| Crystal | Symmetry | Method | Average electron effective mass [m₀] |
|---|---|---|---|
| C16H18O2 | C2/c, no. 15 | r2SCAN+rVV10 | 2.00 |
| Ca6AsP2N | P21/c, no. 14 | DFT (r2SCAN) | 0.49 |
| BiGaPt2Zr2 | I-42d, no. 122 | DFT (r2SCAN) | 0.92 |
| Rb2GeTeO6 | R3 | DFT (r2SCAN) | 0.50 |
| MnS2 | P63mc | r2SCAN+rVV10 | 1.10 |
| K2NaTlBr4 | P2/m | r2SCAN+rVV10 | 0.63 |
| Li4ScSbO6 | C2 | DFT (r2SCAN) | 0.72 |
| V3Ti2NaO12 | R-3c, no. 167 | DFT (r2SCAN) | 2.00 |
| SnInO2F | P4mm, no. 99 | r2SCAN+rVV10 | 0.42 |
| AlAgSrF6 | P-31c, no. 163 | DFT (r2SCAN) | 0.63 |
| TaLiO3 | P4/mbm, no. 127 | DFT (r2SCAN) | 0.47 |
| C5H7N5O6 | P-1, no. 2 | r2SCAN+rVV10 | 1.80 |
| C28H24N8O10Zn | P-1, no. 2 | r2SCAN+rVV10 | 8.30 |
| IrNa4O5 | I4, no. 79 | DFT (r2SCAN) | 0.86 |
| In2SiTe6 | C2/c, no. 15 | r2SCAN+rVV10 | 0.62 |
| BaH2I | Amm2, no. 38 | r2SCAN+rVV10 | 0.66 |
| Rb2GeBr2F4 | I4/mmm, no. 139 | r2SCAN+rVV10 | 0.61 |
| AgCsTe2 | C2/m, no. 12 | r2SCAN+rVV10 | 0.42 |
| Tl2NiPu3O12 | C2/m | DFT (r2SCAN) | 3.50 |
| Co2ThPaO8 | I-4m2 | r2SCAN+U | 19.00 |
| CdSr2O2Cl2 | C2/m, no. 12 | DFT (r2SCAN) | 0.46 |
| C15H23AlSi | P-1, no. 2 | r2SCAN+rVV10 | 4.50 |
| Tl3F4 | R-3m | DFT (r2SCAN) | 2.10 |
| Co11CuO16 | P2/m, no. 10 | r2SCAN+U | 5.90 |